{"compound": "BaSrHfSnO6", "space_group": "P4/n", "method": "DFT (PBEsol)", "remark": "doubtful: it includes the strain energy of another functional's geometry", "formation energy per atom [eV atom⁻¹]": -2.87}